Calculated properties

wurtzite-kesterite copper zinc silicon sulfide, ε = +2% along [100], all other strain components zero by r2SCAN meta-GGA -> average nearest-neighbor distance 2.215 Å, smallest first-neighbour distance of zinc 2.334 Å, longest Zn–X distance (X = first-shell neighbor) 2.369 Å